NaCl-type plutonium arsenide | HSE06 | V/N 25.8 Å³ per atom
Zn3PbHg2S6 (space group P1, No. 1) | PBEsol | incompressibility 62 GPa